Formula & Space group & Case & Theory & Remark & E_form [eV] \\
\hline
CuRhSi2Zr & I-4m2, No. 119 & neutral Cu vacancy (VCu), 25 atoms per supercell, pure elements as reference & PET-OMat-S (machine-learned potential) & - & 0.7 \\
BaAu2AgGa & I-4m2 & neutral Au vacancy, 25-atom cell, from the pure elements & HSE & doubtful: it includes the strain energy of another functional's geometry & 0.5 \\
InPtZr6 & Pm-3, No. 200 & neutral Pt vacancy (VPt), 32 atoms per supercell, pure elements as reference & PET-OMat-S (machine-learned potential) & - & 4.4 \\
Mg2Pb3S4Se & C2/m, No. 12 & neutral Mg-on-Pb antisite (MgPb) (next to 3 S and 3 Se), 30 atoms per supercell, pure elements as reference & HSE & doubtful: it includes the strain energy of another functional's geometry & -1.7 \\
Al6AsP2Sb3 & P3m1, No. 156 & neutral Al vacancy (VAl) (next to 3 P and 1 Sb), 48 atoms per supercell, pure elements as reference & optB88-vdW & doubtful: it includes the strain energy of another functional's geometry & 3.0 \\
As2CuY & C2/m, No. 12 & neutral O in an interstitial position (O_i), 32 atoms per supercell, pure elements as reference & SevenNet-l3i5 (machine-learned potential) & - & -1.6 \\
Co2GeLa2Si & P4mm, No. 99 & neutral Co vacancy (VCo), 24 atoms per supercell, pure elements as reference & r²SCAN & doubtful & 1.0 \\
AuSn3Te4 & R3m & neutral Te vacancy (site 3 of 4), 32-atom cell, from the pure elements & HSE & doubtful: it includes the strain energy of another functional's geometry & 0.9 \\
GeS4Se4Sn3 & - & neutral Se vacancy (VSe) (site 1 of 4) in a sheet, 36 atoms per supercell, pure elements as reference & PET-MAD-S 1.6 (machine-learned potential) & - & 0.9 \\
Ge4LaRh2Y & C2/m, No. 12 & neutral native Ge interstitial (Ge_i), 32 atoms per supercell, pure elements as reference & r²SCAN & - & 1.0 \\
Ag3F8V & C222, No. 21 & neutral native F interstitial (F_i), 36 atoms per supercell, pure elements as reference & HSE & doubtful: it includes the strain energy of another functional's geometry & -0.7 \\
CIn2Ni6 & Fm-3m, No. 225 & neutral native C interstitial (C_i), 36 atoms per supercell, pure elements as reference & optB88-vdW & doubtful: it includes the strain energy of another functional's geometry & 1.2 \\